DFT results

We ran HISS on MnAsSe in P21/c and found that its magnetic moment per atom is 0.66 Bohr magnetons per atom.
We ran r2SCAN meta-GGA on TiCoPtAl in R3m and found that its max. atomic spin moment m_s is 1.667 μB.
We ran N12 on zinc on the gallium site in Hf2GaC in P63/mmc (1 in 8) (remark: doubtful: it includes the strain energy of another functional's geometry) and found that its substitution energy is 1.15 eV.
We ran vdW-DF2 on a (11-20)-oriented hcp Sn surface (6.7 Å film) and found that its E_vac − E_F is 4.30 eV. Experimentally, Sn (I41/amd) has a work function of 4.38 eV (average of many determinations).
We ran DFT-LDA on a (11-20)-oriented Hf2AlC MAX phase surface (8.1 Å film) and found that its E_vac − E_F is 3.01 eV.
We ran HSE03 on Ag7Al3 in P1 and found that its DOS near E_F (about ±0.4 eV) is 0.231 states/eV per atom.
When platinum on the cobalt site in ScNbCo4 in F-43m (1 in 16) is calculated with r2SCAN meta-GGA, the substitution energy is -1.02 eV.
When nickel on the palladium site (site 4 of 4) in LaPd8In2 in P-1 (1 in 24) is calculated with GGA-PBEsol, the substitution energy is 0.86 eV.
We ran r2SCAN meta-GGA on TiCo6Al5 in Cmmm and found that its lattice parameter along the a axis is 4.017 Å, its length of lattice vector b is 12.06 Å and its c lattice constant is 5.706 Å.
We ran vdW-DF2 on Ca2Pd3Pt3Al4 in Cmmm (remark: doubtful: the cell and its end members may not have kept one structure) and found that its mixing energy relative to CaPt3Al2 and CaPd3Al2 in the P6/mmm structure is -11.37 meV atom⁻¹.
When Sr3AuIn3Ge2 in P-62m is calculated with r2SCAN meta-GGA, the mean atomic volume is 26.1 Å3/atom.
We ran mBEEF on a neutral vacancy on the selenium sublattice (next to 3 Hf) in Hf2SnSe6 in C2/m (27-atom cell) and found that its calculated widest band gap in the vicinity of the Fermi level is 0.583 eV and its calculated energy gap between occupied and unoccupied states is 0.000 eV.